DFT results

[DFT (LDA)] ZrTe2 (P-3m1): near-Fermi-level density of states (DOS, window half-width ≈ 0.2 eV) = 0.335 states/eV per atom, mean Fermi velocity ⟨vF⟩ = 5.580 10⁵ m/s
[PBE+D3(BJ)] trigonal ScVF6 (#162): near-Fermi-level density of states (DOS, window half-width ≈ 0.2 eV) = 0.819 states/eV per atom, spin polarisation of the electronic states near the Fermi level = 100 %, max. atomic spin moment ms = 1.485 μB
[LDA (VWN)] A15 V3Pb (Pm-3n), +1.6% uniaxial strain along [111], other dimensions held: near-Fermi-level density of states (DOS, window half-width ≈ 0.2 eV) = 1.415 states/eV per atom
[DFT (r2SCAN)] hexagonal MnNiP (#189), +1.6% biaxial strain in the (11-20) plane: near-Fermi-level density of states (DOS, window half-width ≈ 0.2 eV) = 0.600 states/eV per atom, spin polarisation of the electronic states near the Fermi level = -13.73 %, max. atomic spin moment ms = 3.146 μB
[MS2] Ta3Si5 (P4/mmm), on the lattice of Ta3Ge5: near-Fermi-level density of states (DOS, window half-width ≈ 0.2 eV) = 0.775 states/eV per atom
[DFT (LDA)] trigonal Pb3C5 (#156): near-Fermi-level density of states (DOS, window half-width ≈ 0.2 eV) = 0.305 states/eV per atom
[DFT (r2SCAN)] rhombohedral ordered Hf0.6Zr0.4N (#166), -1% uniaxial strain along [1-100]: near-Fermi-level density of states (DOS, window half-width ≈ 0.2 eV) = 0.319 states/eV per atom, strain energy per atom = 1.334 meV/atom, applied uniaxial stress (σ > 0 for tension) = -3.642 GPa
[DFT (LDA)] trigonal PtSiCSn (#156), +0.75% biaxial strain in the (0001) plane: near-Fermi-level density of states (DOS, window half-width ≈ 0.2 eV) = 0.315 states/eV per atom
[DFT-PBEsol] cubic iron (Fe) (#225) (remark: doubtful): near-Fermi-level density of states (DOS, window half-width ≈ 0.2 eV) = 1.632 states/eV per atom, mean Fermi velocity ⟨vF⟩ = 3.708 10⁵ m/s, arithmetic mean of the Voigt and Reuss shear moduli = 193.1 GPa, Young's modulus E in the Hill approximation = 481.7 GPa, c11 = 471.9 GPa, c12 = 241.3 GPa; vs experiment: Fe (Im-3m): Young's modulus = 210 GPa (99% Fe); Fe (α, Im-3m): shear modulus = 82 GPa (293 K)
[DFT (r2SCAN)] Ni8CO (P4/mmm), no spin: near-Fermi-level density of states (DOS, window half-width ≈ 0.2 eV) = 1.415 states/eV per atom, E − E(FM start) = 34.91 meV per Ni atom
[PBE+rVV10L] monoclinic ordered PtGe0.25Si0.75 (#6), -0.5% biaxial strain in the (010) plane: near-Fermi-level density of states (DOS, window half-width ≈ 0.2 eV) = 0.229 states/eV per atom
[rev-vdW-DF2] trigonal ordered SnSe0.5Te1.5 (#156): near-Fermi-level density of states (DOS, window half-width ≈ 0.2 eV) = 0.567 states/eV per atom